Simulation summary

We ran rVV10 on HfV (P-6m2) and found that its net magnetic moment μ is 0.55 μB per atom.

We ran HSEsol on rhombohedral Er1 Li1 Se2 (#166) (-1.2% (0001) biaxial strain) and found that its net magnetic moment μ is 0.75 μB per atom.